Simulation summary

aqueous acid–base equilibrium [MoOF$_{3}$(OH)(H$_{2}$O)] ⇌ H⁺ + [MoO$_{2}$F$_{3}$(H$_{2}$O)]⁻
functional: PBE0-D3(BJ)/SMD//B3LYP-D4 with 12 explicit outer waters
remark: the same calculation in ωB97M-V/SMD missed its lab check; the method's mean absolute error on like measurements is 2.2 log units; a species often fell apart among outer waters
acidity constant pK_a at 25 °C: -8.7

the aqueous equilibrium [Hf(C2H5NO2)(OH)4(H2O)] ⇌ [Hf(C2H4NO2)(OH)4]⁻ + H2O + H⁺, ligand, in any protonation state: glycinate
functional: r2SCAN-D4/SMD//B3LYP-D4 with no outer waters and a literature proton hydration energy
remark: the same calculation in ωB97M-V/SMD missed its lab check; the method's mean absolute error on like measurements is 4.0 log units
acidity constant pK_a at 25 °C: 5.9

the aqueous equilibrium [Cu(C6H4O2)(H2O)2] ⇌ [Cu(C6H4O2)(OH)(H2O)]⁻ + H⁺, ligand, in any protonation state: catecholate
functional: LC-ωPBE-D3(BJ)/SMD//B3LYP-D4 with no outer waters and a literature proton hydration energy
remark: the same calculation in ωB97M-V/SMD missed its lab check; the method's mean absolute error on like measurements is 4.1 log units; a ligand is largely a radical, so the oxidation state is only formal
acidity constant pK_a at 25 °C: 7.8

aqueous equilibrium [ZnF3(H2O)2]⁻ ⇌ [ZnF3(OH)]²⁻ + H2O + H⁺
functional: DLPNO-CCSD(T)/CBS//B3LYP-D4 plus ωB97M-V/SMD solvation with no outer waters and a literature proton hydration energy
remark: the same calculation in ωB97M-V/SMD missed its lab check; the method's mean absolute error on like measurements is 4.4 log units
acidity constant pK_a at 25 °C: 10.9

reaction [Cr(HO$_{2}$)(H$_{2}$O)$_{5}$]²⁺ ⇌ [Cr(HO$_{2}$)(OH)(H$_{2}$O)$_{4}$]⁺ + H⁺ in aqueous solution, ligand, in any protonation state: peroxide
functional: r2SCAN-D4/SMD//B3LYP-D4 with 12 explicit outer waters
remark: the same calculation in ωB97M-V/SMD missed its lab check; the method's mean absolute error on like measurements is 2.6 log units
acidity constant pK_a at 25 °C: -0.1

reaction [Al(C$_{3}$H$_{3}$O$_{4}$)(H$_{2}$O)$_{4}$]²⁺ ⇌ [Al(C$_{3}$H$_{2}$O$_{4}$)(H$_{2}$O)$_{4}$]⁺ + H⁺ in aqueous solution, ligand, in any protonation state: malonate
functional: ωB97M-V/SMD//B3LYP-D4 with 12 explicit outer waters plus a DLPNO-CCSD(T) correction found without them
remark: the same calculation in ωB97M-V/SMD missed its lab check; the method's mean absolute error on like measurements is 1.9 log units
acidity constant pK_a at 25 °C: -2.3

the aqueous equilibrium C2H5NO2 ⇌ C2H4NO2⁻ + H⁺, ligand, in any protonation state: glycinate
functional: ωB97M-V/SMD//B3LYP-D4 with 12 explicit outer waters
remark: the method's mean absolute error on like measurements is 1.1 log units
acidity constant pK_a at 25 °C: 8.6
standard Gibbs free energy change for the reaction at 25 °C: 49.0 kJ mol⁻¹

the aqueous equilibrium [Ge(C2H4NO2)(OH)4]⁻ + H2O ⇌ [Ge(C2H4NO2)(OH)5]²⁻ + H⁺, ligand, in any protonation state: glycinate
functional: DLPNO-CCSD(T)/CBS//B3LYP-D4 plus ωB97M-V/SMD solvation with no outer waters and a literature proton hydration energy
remark: the same calculation in ωB97M-V/SMD missed its lab check; the method's mean absolute error on like measurements is 4.4 log units
acidity constant pK_a at 25 °C: 21.0

aqueous deprotonation C$_{2}$HO$_{4}$⁻ → C$_{2}$O$_{4}$²⁻ + H⁺, ligand, in any protonation state: oxalate
functional: ωB97M-V/SMD//B3LYP-D4 with 12 explicit outer waters plus a DLPNO-CCSD(T) correction found without them
remark: the method's mean absolute error on like measurements is 1.0 log units
acidity constant pK_a at 25 °C: 5.2

the aqueous equilibrium [Pd(H2O)4]²⁺ ⇌ [Pd(OH)(H2O)3]⁺ + H⁺
functional: r2SCAN-D4/SMD//B3LYP-D4 with no outer waters and a literature proton hydration energy
remark: the same calculation in ωB97M-V/SMD missed its lab check; the method's mean absolute error on like measurements is 4.0 log units
acidity constant pK_a at 25 °C: -2.5

formation of neutral [CdF(OH)(H$_{2}$O)$_{3}$] plus H$_{2}$O and H⁺ from the [CdF(H$_{2}$O)$_{5}$]⁺ cation in water
functional: DLPNO-CCSD(T)/CBS//B3LYP-D4 plus ωB97M-V/SMD solvation with no outer waters and a literature proton hydration energy
remark: the same calculation in ωB97M-V/SMD missed its lab check; the method's mean absolute error on like measurements is 4.4 log units; a structure keeps a stray imaginary mode
acidity constant pK_a at 25 °C: 10.8

H$_{2}$O uptake by the [AsO$_{2}$(HO$_{2}$)$_{2}$]⁻ anion in aqueous solution yielding the [AsO$_{2}$(HO$_{2}$)$_{2}$(OH)]²⁻ dianion and H⁺, ligand, in any protonation state: peroxide
functional: ωB97M-V/SMD//B3LYP-D4 with no outer waters and a literature proton hydration energy
remark: this method missed its lab check; the method's mean absolute error on like measurements is 4.1 log units
acidity constant pK_a at 25 °C: 11.5
standard Gibbs free energy change for the reaction at 25 °C: 65.4 kJ mol⁻¹

[V(H$_{2}$O)$_{6}$]³⁺(aq) ⇌ [V(OH)(H$_{2}$O)$_{5}$]²⁺(aq) + H⁺(aq)
functional: ωB97M-V/SMD//B3LYP-D4 with no outer waters and a literature proton hydration energy
remark: this method missed its lab check; the method's mean absolute error on like measurements is 4.1 log units
acidity constant pK_a at 25 °C: -7.5
standard Gibbs free energy change for the reaction at 25 °C: -42.7 kJ mol⁻¹

acid dissociation [Zn(CH$_{2}$N$_{5}$)(H$_{2}$O)$_{5}$]⁺ ⇌ [Zn(CH$_{2}$N$_{5}$)(OH)(H$_{2}$O)$_{2}$] + 2 H$_{2}$O + H⁺ in water, ligand, in any protonation state: 5-aminotetrazolate
functional: ωB97M-V/SMD//B3LYP-D4 with 12 explicit outer waters plus a DLPNO-CCSD(T) correction found without them
remark: the same calculation in ωB97M-V/SMD missed its lab check; the method's mean absolute error on like measurements is 1.9 log units
acidity constant pK_a at 25 °C: 5.7

the aqueous equilibrium [CdCl(H2O)5]⁺ ⇌ [CdCl(OH)(H2O)4] + H⁺
functional: ωB97M-V/SMD//B3LYP-D4 with 12 explicit outer waters
remark: this method missed its lab check; the method's mean absolute error on like measurements is 1.6 log units
acidity constant pK_a at 25 °C: 12.2
standard Gibbs free energy change for the reaction at 25 °C: 69.4 kJ mol⁻¹

aqueous acid–base equilibrium [MoO$_{2}$(C$_{6}$H$_{7}$O$_{7}$)(OH)] ⇌ H⁺ + [MoO$_{2}$(C$_{6}$H$_{6}$O$_{7}$)(OH)]⁻, ligand, in any protonation state: citrate
functional: LC-ωPBE-D3(BJ)/SMD//B3LYP-D4 with no outer waters and a literature proton hydration energy
remark: the same calculation in ωB97M-V/SMD missed its lab check; the method's mean absolute error on like measurements is 4.1 log units
acidity constant pK_a at 25 °C: -2.4

protolytic equilibrium [Ga(OH)$_{3}$(H$_{2}$O)$_{2}$] ⇌ H⁺ + [Ga(OH)$_{4}$]⁻ + H$_{2}$O in aqueous medium
functional: LC-ωPBE-D3(BJ)/SMD//B3LYP-D4 with no outer waters and a literature proton hydration energy
remark: the same calculation in ωB97M-V/SMD missed its lab check; the method's mean absolute error on like measurements is 4.1 log units
acidity constant pK_a at 25 °C: 2.6

aqueous-phase conversion of [Zr(OH)$_{5}$(H$_{2}$O)]⁻ to [Zr(OH)$_{6}$]²⁻ with release of H⁺
functional: r2SCAN-D4/SMD//B3LYP-D4 with 12 explicit outer waters
remark: the same calculation in ωB97M-V/SMD missed its lab check; the method's mean absolute error on like measurements is 2.6 log units
acidity constant pK_a at 25 °C: 8.8

ionization equilibrium [Sn(OH)$_{3}$(H$_{2}$O)$_{3}$]⁺ ⇌ H⁺ + [Sn(OH)$_{4}$(H$_{2}$O)$_{2}$] in aqueous media
functional: PBE0-D3(BJ)/SMD//B3LYP-D4 with 12 explicit outer waters
remark: the same calculation in ωB97M-V/SMD missed its lab check; the method's mean absolute error on like measurements is 2.2 log units; a structure keeps a stray imaginary mode
acidity constant pK_a at 25 °C: 3.4

the aqueous equilibrium [CoCl(H2O)5]²⁺ ⇌ [CoCl(OH)(H2O)4]⁺ + H⁺
functional: r2SCAN-D4/SMD//B3LYP-D4 with 12 explicit outer waters
remark: the same calculation in ωB97M-V/SMD missed its lab check; the method's mean absolute error on like measurements is 2.6 log units; a species may have a lower form
acidity constant pK_a at 25 °C: 1.7

ionization equilibrium [Ta(OH)$_{4}$(H$_{2}$O)$_{2}$]⁺ ⇌ H⁺ + [TaO(OH)$_{3}$(H$_{2}$O)$_{2}$] in aqueous media
functional: LC-ωPBE-D3(BJ)/SMD//B3LYP-D4 with no outer waters and a literature proton hydration energy
remark: the same calculation in ωB97M-V/SMD missed its lab check; the method's mean absolute error on like measurements is 4.1 log units
acidity constant pK_a at 25 °C: 4.7

aqueous-phase conversion of [Ir(OH)$_{5}$(H$_{2}$O)]⁻ to [Ir(OH)$_{6}$]²⁻ with release of H⁺
functional: LC-ωPBE-D3(BJ)/SMD//B3LYP-D4 with no outer waters and a literature proton hydration energy
remark: the same calculation in ωB97M-V/SMD missed its lab check; the method's mean absolute error on like measurements is 4.1 log units
acidity constant pK_a at 25 °C: 12.6

aqueous-phase conversion of [CrCl$_{4}$(H$_{2}$O)$_{2}$]⁻ to [CrCl$_{4}$(OH)(H$_{2}$O)]²⁻ with release of H⁺
functional: PBE0-D3(BJ)/SMD//B3LYP-D4 with no outer waters and a literature proton hydration energy
remark: the same calculation in ωB97M-V/SMD missed its lab check; the method's mean absolute error on like measurements is 4.1 log units
acidity constant pK_a at 25 °C: 11.3

aqueous-phase conversion of [PO$_{2}$(OH)$_{2}$]⁻ to [PO$_{3}$(OH)]²⁻ with release of H⁺
functional: ωB97M-V/SMD//B3LYP-D4 with 12 explicit outer waters
remark: this method missed its lab check; the method's mean absolute error on like measurements is 1.6 log units
acidity constant pK_a at 25 °C: 6.1
standard Gibbs free energy change for the reaction at 25 °C: 34.9 kJ mol⁻¹